With r²SCAN, we obtain for Ge with an a-Al0.5Ga0.5O1.09N0.27 overlayer (remark: a learned potential made the glass; this method failed its lab check) an insulator density of 3.874 g/cm³ and an insulator's optical permittivity of 3.257. Calculations on amorphous Si0.6La0.4O1.8 on monolayer MoTe2 with r²SCAN (remark: a learned potential made the glass; this method failed its lab check) yield an insulator density of 4.076 g/cm³ and an insulator's optical permittivity of 2.962. With r²SCAN, we obtain for AlGaAs2 with an a-In0.8Ta0.2O1.7 overlayer (remark: a learned potential made the glass; this method failed its lab check) an insulator density of 6.940 g/cm³ and an insulator's optical permittivity of 4.196. Calculations on 4H-SiC with an a-HfZnO3 overlayer with r²SCAN (remark: a learned potential made the glass) yield an insulator density of 7.639 g/cm³ and an insulator's optical permittivity of 3.989. With r²SCAN, we obtain for InGaP2 with an a-Ge0.9In0.1O1.95 overlayer (remark: a learned potential made the glass; this method failed its lab check) an insulator density of 3.791 g/cm³ and an insulator's optical permittivity of 2.655. With r²SCAN, we obtain for InSb with an a-Al2Mg2O5 overlayer (remark: a learned potential made the glass; this method failed its lab check) an insulator density of 2.834 g/cm³ and an insulator's optical permittivity of 2.681. With r²SCAN, we obtain for 4H-SiC with an a-Hf0.7Dy0.3O1.85 overlayer (remark: a learned potential made the glass) an insulator density of 8.797 g/cm³ and an insulator's optical permittivity of 4.014. With r²SCAN, we obtain for amorphous Ta1O1.52N0.65 on monolayer MoS2 (remark: a learned potential made the glass; this method failed its lab check) an insulator density of 7.720 g/cm³ and an insulator's optical permittivity of 5.346. Calculations on GaN with an a-Hf0.5Ti0.5O1.45N0.36 overlayer with r²SCAN (remark: a learned potential made the glass) yield an insulator density of 6.554 g/cm³ and an insulator's optical permittivity of 5.238. With r²SCAN, we obtain for amorphous Zn0.9Zr0.1O1.1 on GaN (remark: a learned potential made the glass) an insulator density of 5.505 g/cm³ and an insulator's optical permittivity of 4.251. Calculations on amorphous Ta0.8Si0.2O1.46N0.63 on Si with r²SCAN (remark: a learned potential made the glass; this method failed its lab check) yield an insulator density of 6.571 g/cm³ and an insulator's optical permittivity of 4.397. Calculations on GaN with an a-Mg0.8La0.2O1.1 overlayer with r²SCAN (remark: a learned potential made the glass) yield an insulator density of 3.925 g/cm³ and an insulator's optical permittivity of 3.282. Calculations on 4H-SiC with an a-Si0.5Ti0.5O1.71N0.19 overlayer with r²SCAN (remark: a learned potential made the glass) yield an insulator density of 2.626 g/cm³ and an insulator's optical permittivity of 3.249. With r²SCAN, we obtain for Si with an a-Hf0.6Mg0.4O1.6 overlayer (remark: a learned potential made the glass; this method failed its lab check) an insulator density of 7.271 g/cm³ and an insulator's optical permittivity of 3.674. Calculations on amorphous Zr0.8Si0.2O1.71N0.19 on 4H-SiC with r²SCAN (remark: a learned potential made the glass) yield an insulator density of 4.679 g/cm³ and an insulator's optical permittivity of 4.270. With r²SCAN, we obtain for InAlAs2 with an a-Ga0.9Ti0.1O1.55 overlayer (remark: a learned potential made the glass; this method failed its lab check) an insulator density of 4.865 g/cm³ and an insulator's optical permittivity of 3.555. With r²SCAN, we obtain for 1L-MoSe2 with an a-Tm2O3 overlayer (remark: a learned potential made the glass; this method failed its lab check) an insulator density of 8.942 g/cm³ and an insulator's optical permittivity of 3.737. Calculations on GaN with an a-Nd0.6Sc0.4O1.5 overlayer with r²SCAN (remark: a learned potential made the glass) yield an insulator density of 5.557 g/cm³ and an insulator's optical permittivity of 4.064. Calculations on amorphous B0.8Ti0.2O1.16N0.29 on GaN with r²SCAN (remark: a learned potential made the glass) yield an insulator density of 2.036 g/cm³ and an insulator's optical permittivity of 2.751. Calculations on amorphous Mg0.7Hf0.3O1.3 on monolayer WS2 with r²SCAN (remark: a learned potential made the glass; this method failed its lab check) yield an insulator density of 5.459 g/cm³ and an insulator's optical permittivity of 3.300. With r²SCAN, we obtain for amorphous SiZrO4 on 4H-SiC (remark: a learned potential made the glass) an insulator density of 3.390 g/cm³ and an insulator's optical permittivity of 2.972. With r²SCAN, we obtain for 4H-SiC with an a-Ca2Ta2O7 overlayer (remark: a learned potential made the glass) an insulator density of 5.414 g/cm³ and an insulator's optical permittivity of 3.303. With r²SCAN, we obtain for amorphous Sc0.5Ta0.5O1.71N0.19 on 4H-SiC (remark: a learned potential made the glass) an insulator density of 6.028 g/cm³ and an insulator's optical permittivity of 4.359. Calculations on amorphous B0.8Ca0.2O1.4 on 4H-SiC with r²SCAN (remark: a learned potential made the glass) yield an insulator density of 1.898 g/cm³ and an insulator's optical permittivity of 2.154. Calculations on amorphous Hf0.8Al0.2O1.9 on 3C-SiC with r²SCAN (remark: a learned potential made the glass; this method failed its lab check) yield an insulator density of 7.823 g/cm³ and an insulator's optical permittivity of 3.777. Calculations on amorphous Ta0.9Nb0.1O2.5 on 4H-SiC with r²SCAN (remark: a learned potential made the glass) yield an insulator density of 6.322 g/cm³ and an insulator's optical permittivity of 3.926. With r²SCAN, we obtain for Si with an a-Zr0.6Ga0.4O1.8 overlayer (remark: a learned potential made the glass; this method failed its lab check) an insulator density of 5.222 g/cm³ and an insulator's optical permittivity of 4.176. Calculations on Si with an a-Hf0.8Ge0.2O2 overlayer with r²SCAN (remark: a learned potential made the glass; this method failed its lab check) yield an insulator density of 7.899 g/cm³ and an insulator's optical permittivity of 3.864. Calculations on 4H-SiC with an a-Ca2La2O5 overlayer with r²SCAN (remark: a learned potential made the glass) yield an insulator density of 4.470 g/cm³ and an insulator's optical permittivity of 3.623. Calculations on 4H-SiC with an a-Ga0.6Sr0.4O1.3 overlayer with r²SCAN (remark: a learned potential made the glass) yield an insulator density of 4.605 g/cm³ and an insulator's optical permittivity of 3.148. Calculations on Si with an a-Ge0.8Si0.2O2 overlayer with r²SCAN (remark: a learned potential made the glass; this method failed its lab check) yield an insulator density of 3.312 g/cm³ and an insulator's optical permittivity of 2.446. With r²SCAN, we obtain for amorphous Zr0.9Hf0.1O2 on 4H-SiC (remark: a learned potential made the glass) an insulator density of 5.627 g/cm³ and an insulator's optical permittivity of 4.476.